{"formula": "bare (110) face of RuAl", "case": "surface Ru atom (bonded to H, 6 Al and 4 Ru, and to C of the adsorbate; level with the adsorbate-free surface's top heavy atom; one of 2 alike) beside intact adsorbed CoCp2, coverage 1.00 per nm²", "xc": "r2SCAN ΔSCF on r2SCAN+rVV10 geometries", "remark": "its lab check passed, but had no case like this; partly dissociated, with a bond stretched by over 18%; at best metastable, as a reacted form is lower", "ruthenium 3d5/2 core-electron binding energy shift (ΔCEBE) from the same level in the substrate [eV]": 0.31, "initial-state contribution to the substrate-referenced ruthenium 3d5/2 binding-energy shift [eV]": 0.34, "final-state term of ΔEB(Ru 3d5/2) relative to the substrate peak [eV]": -0.03}